1. cubic boron arsenide, Cr at the B position (CrB), total magnetic moment 3 μB for q = 0 and 4 μB for q = -1: r²SCAN (remark: this method missed its lab check) ε(0/-) − Ev 1.04 eV, Ec − ε(0/-) 0.34 eV
2. Co (cobalt) [Fm-3m], pair of carbon and hydrogen interstitials, supercell of 108 sites, pair distance 3.56 Å, 1 shared host neighbour, C with 6 and H with 6 neighbouring Co: r²SCAN local magnetic moment on C 0.14 μ_B, local magnetic moment on H 0.01 μ_B
3. 4H-silicon carbide, Cl at the C position (ClC), 4H host, defect with charge 0 and Cs point-group symmetry: r²SCAN average distance between the defect Cl atom and 2 neighboring Si atoms 2.223 Å, total magnetic moment (spin contribution) 1 μ_B
4. Cu(111) (clean surface), F atom (in F5Mo; bonded to Mo, and to Cu of the surface; F-Mo 2.04 Å, F-surface Cu 2.09 Å; one of 2 alike) of the adsorbed product of the step MoF6 → MoF5* + F*, θ = 1.14 nm⁻²: RPBE ΔSCF on r2SCAN+rVV10 geometries (remark: not checked against measurements; may be in another magnetic state; the product may have lower forms) F 1s binding energy shift relative to F bonded to Mo in gas-phase MoF6 (work function of the adsorbate-free surface added) -5.28 eV
5. free-standing graphene with a Stone-Wales defect and one F atom, at the TS for diffusion through the layer: r2SCAN+rVV10 (remark: bonds of the sheet break open) d⊥ from the sheet midplane 0.22 Å, Bader charge q on the F atom -0.65 e, local magnetic moment of F (PAW sphere) 0.01 μ_B, closest F···C contact distance between guest and sheet 1.38 Å, maximum atomic displacement Δr_max within the membrane 1.37 Å, energy penalty for distortion of the host sheet 6.21 eV
6. amorphous phase of In-Ga-Zn-O with 1:3:6 cation stoichiometry, O atom (bonded to 2 Ga and 1 Zn; 3.75 Å from the defect) at an O vacancy holding one H (charge +1; as H on metal; the missing O was bonded to 4 Zn; nearest metals Zn at 2.0 Å, Zn at 2.0 Å, Zn at 2.9 Å, Zn at 2.9 Å and Zn at 3.3 Å): r²SCAN (remark: such values missed their lab check; a learned potential made the glass) nuclear quadrupole coupling constant C_Q of ¹⁷O 5.17 MHz, quadrupolar asymmetry 0.30
7. HfSiO4 (hafnium silicate) [I4_1/amd], interstitial H neighboring N at the O position (H_i–N_O), ground-state configuration in each charge state: r²SCAN (remark: not checked against measurements) lowest eigenvalue of the elastic dipole tensor in charge state +2, with the Fermi level at the VBM (positive for lattice expansion) 1.3 eV, intermediate principal value of the elastic dipole tensor (positive = expansive) for charge state +2, Fermi level at the VBM 7.5 eV, largest principal value of the elastic dipole tensor in charge state +2 with the Fermi level at the VBM (positive for lattice expansion) 11.9 eV
8. monoclinic HfO2 [P21/c], C on O's site next to Ca on Hf's site, charge -1, spin 1/2, on the O site with 3 Hf at a mean 2.08 Å, about C1 symmetry, nucleus: Hf with 7 O at 2.04 to 2.23 Å, 3.11 Å from the atom with the most spin: DD-PBE0 on HSE06 geometries (remark: the isotropic part lacks core polarization) Hf-177 isotropic HFCC 25.2 MHz, ¹⁷⁷Hf dipolar HFC A_dip (A∥ = A_iso + 2A_dip) 1.75 MHz